First-principles data

crystal  symmetry  case  method  remark  result  measured
ScInN2  Pmn21, #31  -  GW (G0W0@PBE)  -  calculated smallest direct gap 2.344 eV  -
AgNbP2  R-3m  -  PET-OMat-S (machine-learned potential)  -  elastic constant C11 143.3 GPa; elastic constant C12 87.64 GPa; elastic constant C13 59.58 GPa; elastic constant C33 157.3 GPa; elastic constant C44 -17.37 GPa  -
ZrTa6C7  R-3m, #166  +2% axial strain in the [0001] direction  r²SCAN  -  density of states within about 0.4 eV of the Fermi level 0.285 states/eV per atom  -
Na3As-type Na3Sb  -  -  GGA-PBEsol  -  lowest optical phonon at the zone centre (negative if imaginary) 45.09 cm⁻¹  -
wurtzite GaN  -  fixed AlN cell  GGA-PBEsol  -  lowest optical phonon at the zone centre (negative if imaginary) 130.0 cm⁻¹; mean electronic relative permittivity 5.437; long-wavelength refractive index (mean over directions) 2.332; birefringence (extraordinary less ordinary index) 0.019  unstrained GaN (hexagonal, P63mc): electronic permittivity 5.35 (298 K); unstrained GaN (wurtzite, P63mc): refractive index 2.3 (300 K)
CdS  P63mc, #186  fixed CdSe cell  LDA  -  shear modulus (Hill average) 20.55 GPa; Young's modulus (Hill average) 51.80 GPa; elastic constant C11 65.28 GPa; elastic constant C12 24.46 GPa; elastic constant C13 18.14 GPa  unstrained CdS (P63mc): Young's modulus 45 GPa, C13 47.9 GPa; unstrained CdS (greenockite, P63mc): C11 86.5 GPa (single crystal, 298 K), C12 54 GPa (single crystal, 298 K); unstrained CdS (hexagonal, P63mc): shear modulus 15 GPa (polycrystal, 293 K)
Rb2NiF6  Fm-3m, #225  (001)-plane biaxial strain: +3%, cell clamped out of plane  GGA-PBEsol  doubtful  mean electron effective mass 3.66 electron masses  -
Hf2Ti2NbN5  I4mm  -  PET-OMat-S (machine-learned potential)  -  shear modulus (Hill average) 126.5 GPa; Young's modulus (Hill average) 326.8 GPa; elastic constant C11 456.9 GPa; elastic constant C12 210.3 GPa; elastic constant C13 142.3 GPa; elastic constant C33 451.4 GPa  -
Ga5P4As  R3m  +1.5% shear strain between [0001] and [1-100]  GFN1-xTB (tight binding)  -  energy relative to the unstrained cell 0.525 meV/atom; shear stress 0.491 GPa  -
TiSiC2  Pmm2  -  rev-vdW-DF2  -  volume 11.3 Å³ per atom  -
Si2CGe  P3m1, #156  -  LDA  -  volume 14.5 Å³ per atom  -
AsTeCl  -  2D sheet  GGA-PBE  -  electron affinity 4.28 eV  -
InAl2GaPAs3  Pm, #6  -  GW (G0W0@PBE)  -  calculated smallest direct gap 1.849 eV  -
c-Si  -  -  GW (G0W0@PBE)  -  calculated band gap 1.10 eV  band gap 1.12 eV (diamond structure)
MgSiAs2  Pna21  -  GGA-PBEsol  -  mean electron effective mass 0.37 electron masses  -
WMo3S8  P-6m2, #187  biaxially strained by +1% in the (0001) plane  PBE0@PBE  -  calculated smallest direct gap 2.812 eV  -
O2-LiCoO2  -  biaxially strained by -1.5% in the (0001) plane  GGA-PBEsol  doubtful  mean electronic relative permittivity 8.655; long-wavelength refractive index (mean over directions) 2.942  -
Sb2Te  P4/nmm, #129  -  PBE+D3(BJ)  -  density 7.383 g/cm³; mean distance to the nearest neighbour 3.066 Å; lattice constant a 3.722 Å; mean distance from the Te site to its 4 nearest neighbours 3.064 Å  -
SrZn2Ge2  I4/mmm, #139  biaxially strained by -1% in the (001) plane  GGA-PBE  -  density of states within about 0.2 eV of the Fermi level 0.271 states/eV per atom; energy relative to the unstrained cell 1.292 meV/atom; mean in-plane stress, positive in tension -0.901 GPa  -
NbWTi2O8  P2/m  +2% biaxial strain in the (010) plane  GGA-PBEsol  -  density of states within about 0.4 eV of the Fermi level 0.465 states/eV per atom; energy relative to the unstrained cell 10.41 meV/atom; mean in-plane stress, positive in tension 8.055 GPa  -
InGa4AlAs6  P3m1  -  PET-OMat-S (machine-learned potential)  without LO-TO splitting  highest zone-center phonon frequency 349 cm⁻¹  -
NbMoN2  P3m1, #156  -  PET-OMat-S (machine-learned potential)  without LO-TO splitting  highest zone-center phonon frequency 620 cm⁻¹  -
BiPSeTe2  -  sheet  LDA  -  calculated band gap 0.64 eV  -
Ga3Al3PAs5  P3m1, #156  -  GFN1-xTB (tight binding)  -  shear modulus (Hill average) 30.79 GPa; Young's modulus (Hill average) 79.41 GPa; elastic constant C11 108.6 GPa; elastic constant C12 46.98 GPa; elastic constant C13 31.60 GPa; elastic constant C33 128.9 GPa  -
Re3B  Cmcm, #63  -1% axial strain in the [100] direction  PET-OMat-S (machine-learned potential)  -  energy relative to the unstrained cell 1.335 meV/atom; uniaxial stress, positive in tension -3.431 GPa  -
WTiSi  Cmcm  -  LDA  -  density of states within about 0.2 eV of the Fermi level 0.762 states/eV per atom  -
Cd2SnGeAs4  Fmm2, #42  -  r²SCAN  -  energy relative to the I-4 order 40.88 meV/atom  -
TiV  R-3m, #166  -  MEAM (force field)  -  volume 16.4 Å³ per atom  -
SnPtSe4  -  sheet, +2.4% uniaxial strain in its plane, at right angles to a shortest lattice vector, other dimensions held  r²SCAN  -  electron affinity 4.74 eV  -
Sn3S5Se  Cm, #8  -  PBE+D3(BJ)  doubtful  mean electron effective mass 0.36 electron masses  -
TaNb2W3  Pm, #6  -  r²SCAN  -  volume 16.8 Å³ per atom  -
HfVCo7  Cmme  -  GGA-PBE  -  largest spin moment on one atom 1.300 μB  -